DFT results

formula  symmetry  case  theory  remark  result
Al$_{8}$SbAs$_{7}$  F$\bar{4}$3m  point defect Co$_{\mathrm{Al}}$, an ordered alloy, on the 16e site with 3 As + 1 Sb neighbours at a mean 2.49 Å  HSE06  this method missed its lab check on levels  luminescence band width at 300 K for capture of an electron by the defect with charge 0 0.21 eV
short-circuited Ru(0001)/HfO$_{2}$(111)/Ru(0001) capacitor with a polar Pca2_1 film  -  10 cation planes thick, hcp Ru strained to fit the film, abrupt single-domain model, polarization counted from cubic fluorite  r2SCAN+rVV10  not checked against measurements  zero-field OOP polarization of the mid-film geometry (ref. cubic fluorite) 33.5 μC cm⁻²; displacement field D in the middle of the film 34.0 μC cm⁻²; mid-film ε$_{⊥}$ (vs. bulk clamped to the film's in-plane lattice) 0.0 %; average out-of-plane polar displacement of cations relative to anions in the bulk 0.17 Å
aqueous Al-As scission with HCl as the etching species (Al(OH)$_{2}$(H$_{2}$O)-AsH$_{2}$ cluster for AlAs)  -  3 further explicit waters, etchant at 1 mol/L, its parts already together, an alternative to the lowest path found, a path on which the metal first binds the new group  LC-ωPBE-D3(BJ)/SMD//B3LYP-D4  this method missed its lab check; the metal has fewer neighbors than in many solids, so may react far more easily than its film; the metal may hold too few waters; ωB97M-V's barriers on metals are below measured ones  ΔG‡ at 25 °C (maximum rise in G from the reactants or any prior minimum) 44.8 kJ/mol
the third transition state in the aqueous cleavage of the Si-O bond of SiF3-OSi(OH)3 (a cluster model of SiO2) by H3PO4  -  4 further explicit waters, etchant at 1 mol/L, associative path; at this point: H transfer  ωB97M-V/SMD//B3LYP-D4  -  Si–O(leaving group) Wiberg bond index 0.45; intrinsic atomic orbital (IAO) charge on the Si center 1.95 e; leaving-oxygen IAO charge -0.92 e
4H-SiC(000$\bar{1}$):H (one H per top C atom) following adsorption of 6.1 O per square nanometre  -  0.98 nm² cell  r2SCAN+rVV10  a rebuilt layer, which a real surface needn't reach; on the hexagonally stacked one of this polytype's two terraces; this coverage is unstable against its neighbours, or a lower structure was missed  back bonds broken per computational cell 7
pristine monoclinic HfO$_{2}$($\bar{1}$11)  -  Ti atom (in C9H21O3Ti; bonded to 3 O, and to 2 O of the surface) of the adsorbed product of the step Ti(OiPr)4 → Ti(OiPr)3* + OiPr*, coverage 0.76 per nm²  r2SCAN+rVV10  the product may have lower forms  minimum bond distance r$_{min}$(Ti–O) 1.78 Å; maximum Ti–O bond length 1.96 Å; minimum adsorbate–substrate bond length d(Ti–O) 1.84 Å; length of the longest bond from titanium to surface oxygen 2.14 Å; vertical distance above the highest heavy atom of the adsorbate-free surface 1.0 Å
hexagonal wurtzite Al$_{0.67}$Sc$_{0.33}$N(0001) slab between the Ti-terminated (111) surfaces of two TiN electrodes shorted together  -  8 cation planes thick, ordered alloy with zigzag chains of the rarer cation, rock-salt TiN strained to fit the film, single domain, with 1/3 F added for each outermost cation at its top interface, polarized away from the top interface  PBEsol on r2SCAN+rVV10 geometries  not checked against measurements; the electrode is strained by up to 5.6%; an interface reacted; a band edge is near the Fermi level in r2SCAN+rVV10, so carriers may spill into the film  shift in the top-electrode electron injection barrier, referenced to the stoichiometric interface -0.47 eV
amorphous In-Ga-Zn oxide (In:Ga:Zn = 2:1:2)  -  Ga atom (bonded to 4 O and 1 H; to 4 O without the defect; 1.86 Å from the defect) at an O vacancy with one H 2.9 Å away (charge -1; as H on metal; the missing O was bonded to 2 Ga and 1 Zn; the metals nearest to the vacant site are In at 2.1 Å, In at 2.1 Å, Zn at 2.2 Å, Zn at 3.3 Å and Ga at 3.4 Å)  r2SCAN  such values missed their lab check; a learned potential made the glass; it may ionize in a larger cell; metals trap two of the electrons, and in HSE06 such forms are almost never as stable as charge +1; includes a lasting rearrangement of the glass  gallium-71 quadrupolar coupling C_Q -20.5 MHz; quadrupolar asymmetry 0.10
amorphous indium gallium zinc oxide with an atomic ratio of In:Ga:Zn = 4:1:1  -  O atom (bonded to 2 In and 1 Ga; 2.73 Å from the defect) at interstitial H (charge +1; as a hydroxyl; nearest metals Zn at 2.5 Å, In at 2.6 Å, In at 2.6 Å, In at 3.3 Å and Zn at 3.4 Å)  r2SCAN  such values missed their lab check; a learned potential made the glass  nuclear quadrupole coupling constant C_Q of ¹⁷O 5.33 MHz; quadrupolar asymmetry 0.27
Si DB backed by three C atoms near the 4H-SiC(11$\bar{2}$0)/SiO$_{2}$ interface  -  0.8 Å into the 4H-SiC from interface 1, total charge +1, reaction: Si-H + H on an anion → bare Si + H2  r2SCAN  one path at one site in one model; the H2 is bound to the site; the same calculation in HSE06 missed its lab check  E$_{IS}$ relative to neutral dangling bond + H$_{2}$(g) + hole at 4H-SiC VBM -2.14 eV; transition-state energy relative to the neutral dangling bond, gas-phase H$_{2}$ and a hole at the 4H-SiC valence-band maximum -1.29 eV; reaction energy of the final state relative to neutral DB plus H$_{2}$(g) plus a hole at E$_{VBM}$ of 4H-SiC -1.35 eV
clean distorted cubic TaN(100) surface with an adsorbed Sb_5 cluster  -  lowest form found, unreacted with the surface  r2SCAN+rVV10  this method missed its lab check; a larger cell may hold a lower, longer shape; the slab's magnetism may be an artefact; a soft, vacancy-free slab, unlike the real crystal  cluster binding energy per atom vs. separated adatoms on the surface (positive = bound) 0.33 eV; energy required to detach a single atom from the cluster onto the bare surface as an isolated adatom 0.12 eV
gas-phase insertion pathway from Sn(CH$_{3}$)$_{4}$ + SiHCl to Sn(SiHClCH$_{3}$)(CH$_{3}$)$_{3}$  -  -  transition-state theory with Eckart tunneling on ωB97M-V//ωB97X-D3(BJ)  this method missed its lab check on rates; may be far slower at low pressure  log10 per-collision reaction probability (HPL, 100 °C) -8.1; log10 per-collision reaction probability (HPL, 200 °C) -7.4; log10 per-collision reaction probability (HPL, 300 °C) -7.0; log10 per-collision reaction probability (HPL, 400 °C) -6.6